Calculated properties

| formula | system | theory | remark | result |
|---|---|---|---|---|
| unsupported defect-free hexagonal BL SiO$_{2}$ carrying a single selenium atom | atom at the site where it lands | r2SCAN+rVV10 | within the noise | harmonic wavenumber of the guest with the sheet held still (highest mode) 37 cm-1; harmonic wavenumber of the guest with the sheet held still (2nd highest mode) 26 cm-1; harmonic wavenumber of the guest with the sheet held still (3rd highest mode) 19 cm-1 |
| reaction Ru(cymene)(chd)* → Ru(cyclo[C(C(CH3)2)CHCHC(CH3)CHCH])(chd)* + H* on Ru(0001) precovered with 3.8 NH per nm² | 1.59 nm² cell, chd: 1,3-cyclohexadiene, cymene: p-cymene | rev-vdW-DF2 | this method missed its lab check on clean surfaces' barriers; the barrier may be too high, as the path starts above the reactants' lowest state; any barrier to entering the layer is left out | energy of the transition state relative to the gas-phase reactant -0.53 eV |